{"compound": "Zr3Ge2", "space_group": "No. 127", "method": "r2SCAN", "volume [Å³/atom]": 19.5}
{"compound": "Zn7Pd4La3", "space_group": "No. 12", "method": "r2SCAN", "volume-normalised absorption cross-section of a small spherical particle in water over 400–700 nm [μm²/μm³]": 22, "volume-normalised absorption cross-section of a small spherical particle in water over 700–1350 nm [μm²/μm³]": 4.7}